Computed values

With r2SCAN+rVV10, we obtain for CaAs [#189] (calculated at 600 K) a phonon thermal conductivity of 2.8 W m-1 K-1, an isotopically pure lattice thermal conductivity of 2.8 W m-1 K-1, a lattice thermal conductivity at a grain size of 100 nm of 2.0 W m-1 K-1, a lattice thermal diffusivity α$_{L}$ of 1.8 mm²/s, an isochoric volumetric heat capacity of 1.57 MJ/(m³ K) and an anharmonic phonon line width in % of frequency (heat-capacity-weighted average) of 2.9. Calculations on Nb$_{4}$NiSi [#124] with r2SCAN yield an average on-site IFC (Nb) of 168 N/m, an average on-site IFC (Ni) of 190 N/m and an average on-site IFC (Si) of 215 N/m. Calculations on BaFeSi$_{4}$O$_{10}$ [#18] with r2SCAN+U yield a pressure dependence ∂ν$_{i}$/∂P of the highest-frequency vibration of 0.5 cm-1/GPa, a γ$_{i}$ of the highest-frequency mode of 0.02 and a bulk modulus (K) of 55 GPa. Experimentally, BaFeSi4O10 (gillespite I (tetragonal), P4/ncc) has a bulk modulus of 62 GPa (single crystal, isothermal, static compression). Calculations on Ni4B3 [Pnma] (at 300 K) with r2SCAN yield a frequency below which phonons contribute 50% of κ$_{L}$ in 100 nm grains of 97 cm^-1 and a frequency below which phonons contribute 90% of κ$_{L}$ in 100 nm grains of 212 cm^-1. Calculations on holes in germanium monoxide (GeO) [#31] with r2SCAN with spin–orbit coupling yield a thermopower at 600 K for a doping level of 1e+18 cm⁻³ of 569 μV K⁻¹, a thermopower at 600 K for a doping level of 1e+19 cm⁻³ of 372 μV K⁻¹, a thermopower at 600 K for a doping level of 1e+20 cm⁻³ of 186 μV K⁻¹ and a thermopower at 600 K for a doping level of 1e+21 cm⁻³ of 59 μV K⁻¹. With PBEsol with spin–orbit coupling, we obtain for ZrPtAl [#190] a phonon energy at 50% accumulation of the 77 K electrical resistivity of 11 meV. Calculations on BeSiAsP [#9] with r2SCAN yield a highest polar LO phonon frequency of 596 cm^-1. Calculations on Sr$_{8}$CaP$_{6}$ [#148] with HSE06 with spin–orbit coupling yield an intrinsic conductivity per unit relaxation time (σ/τ) at T = 600 K of 3.5e-05 ×10¹⁸ per Ω m s and an intrinsic conductivity per unit relaxation time (σ/τ) at T = 900 K of 0.0033 ×10¹⁸ per Ω m s. With r2SCAN+rVV10, we obtain for gold monosulfide (AuS) [#12] a F$_{vib}$ including zero-point energy at 50 K of 35 meV per atom, a F$_{vib}$ including zero-point energy at 100 K of 29 meV per atom, a F$_{vib}$ including zero-point energy at 200 K of 7 meV per atom, a F$_{vib}$ including zero-point energy at 298 K of -24 meV per atom, a F$_{vib}$ including zero-point energy at 600 K of -163 meV per atom and a F$_{vib}$ including zero-point energy at 1000 K of -407 meV per atom. Calculations on Sr$_{2}$CaAl$_{2}$P$_{4}$ [#12] (calculated at 600 K) with r2SCAN yield a single-grain lattice thermal conductivity κ$_{l}$ (a axis, 100 nm grain) of 1.4 W m-1 K-1, a κ$_{L}$ ∥ b (within one 100 nm grain) of 2.5 W m-1 K-1 and a c-axis κ$_{ph}$ within one 100 nm crystallite of 1.0 W m-1 K-1. With r2SCAN with spin–orbit coupling, we obtain for Cu2GeO3 [Imm2] (remark: The undoped crystal's own electrons and holes change the coefficient by 10 μV/K or more up to 10²⁰ per cm³ at 300 K, up to 10²¹ at 600 K and up to 10²¹ at 900 K, and the second set's often at heavier doping and lower temperature too. Those values, of which some even have their sign reversed, hang on the gap, and on giving electrons and holes the same relaxation time. r2SCAN can close a real gap. HSE06 gives these bands a gap of 1.30 eV) a thermopower S (undoped, c direction, 300 K) of -70 μV K⁻¹, a thermopower S (undoped, c direction, 600 K) of -82 μV K⁻¹ and a thermopower S (undoped, c direction, 900 K) of -94 μV K⁻¹. Calculations on Ca4Al6O12Te [I-43m] with r2SCAN (remark: signs depend on the cell's orientation) yield a r$_{41}$^ion of -0.18 pm/V. With r2SCAN, we obtain for ScGe$_{2}$TaO$_{8}$ [#119] (remark: signs depend on the cell's orientation) a NLO coefficient d31 of 1.62 pm/V. Calculations on LiSi$_{2}$B [#137] (calculated at 600 K) with r2SCAN yield a frequency below which phonons contribute 50% of κ$_{L}$ in 100 nm grains of 126 cm^-1 and a frequency below which phonons contribute 90% of κ$_{L}$ in 100 nm grains of 235 cm^-1. With r2SCAN, we obtain for ErTi$_{2}$Ga$_{4}$ [#139] a per-axis rms displacement of Er atoms from equilibrium at 298 K of 0.085 Å, a per-axis rms displacement of Ti atoms from equilibrium at 298 K of 0.073 Å and a per-axis rms displacement of Ga atoms from equilibrium at 298 K of 0.091 Å. Calculations on Au$_{3}$TaSe$_{4}$ [#215] with r2SCAN+rVV10 (remark: without LO-TO splitting) yield a highest phonon wavenumber at q = 0 (without LO–TO splitting) of 233 cm^-1. With r2SCAN, we obtain for LaMn$_{2}$SiN [#63] an RMS atomic displacement (Si, a axis, 298 K) of 0.071 Å, an rms vibrational amplitude of Si in the b direction at 298 K of 0.074 Å, a root-mean-square displacement of silicon along the c axis at 298 K of 0.079 Å, an RMS atomic displacement (N, a axis, 298 K) of 0.089 Å, an rms vibrational amplitude of N in the b direction at 298 K of 0.071 Å and a root-mean-square displacement of nitrogen along the c axis at 298 K of 0.083 Å. With r2SCAN, we obtain for Ba$_{3}$Hf$_{2}$TiO$_{9}$ [#164] a static dielectric constant κ of 63.9. Calculations on CaTeO3 [P21] with r2SCAN (remark: without LO-TO splitting) yield a highest phonon wavenumber at q = 0 (without LO–TO splitting) of 803 cm^-1. Calculations on electrons in Na$_{2}$Zn$_{2}$O$_{3}$ [#14] with HSE06 with spin–orbit coupling yield a peak relaxation-time-normalized power factor at 300 K of 2.3 ×10¹⁰ W/(m K² s), a peak relaxation-time-normalized power factor at 600 K of 6.3 ×10¹⁰ W/(m K² s) and a peak relaxation-time-normalized power factor at 900 K of 12 ×10¹⁰ W/(m K² s). With r2SCAN+U, we obtain for TiWO$_{4}$ [#65] (remark: has imaginary modes; without LO-TO splitting) a highest phonon wavenumber at q = 0 (without LO–TO splitting) of 784 cm^-1. With r2SCAN with spin–orbit coupling, we obtain for electrons in Ti2FeNiSb2 [R3m] (remark: The undoped crystal's own electrons and holes change the coefficient by 10 μV/K or more up to 10¹⁹ per cm³ at 900 K, and the second set's often at heavier doping and lower temperature too. Those values hang on the gap, and on giving electrons and holes the same relaxation time. HSE06 gives these bands a gap of 1.50 eV) a peak relaxation-time-normalized power factor at 300 K of 32 ×10¹⁰ W/(m K² s), a peak relaxation-time-normalized power factor at 600 K of 44 ×10¹⁰ W/(m K² s) and a peak relaxation-time-normalized power factor at 900 K of 45 ×10¹⁰ W/(m K² s). With r2SCAN, we obtain for chalcopyrite copper aluminum ditelluride a hole polaron coupling constant α of 0.23 and a dimensionless Fröhlich coupling strength for conduction electrons of 0.14. With r2SCAN with spin–orbit coupling, we obtain for holes in C$_{6}$H$_{10}$N$_{3}$O$_{6}$PZn [#2] (remark: The holes are so heavy that they may hop rather than move in bands, which the calculation assumes) a thermopower at 900 K for a doping level of 1e+18 cm⁻³ of 772 μV K⁻¹, a thermopower at 900 K for a doping level of 1e+19 cm⁻³ of 574 μV K⁻¹, a thermopower at 900 K for a doping level of 1e+20 cm⁻³ of 375 μV K⁻¹ and a thermopower at 900 K for a doping level of 1e+21 cm⁻³ of 170 μV K⁻¹.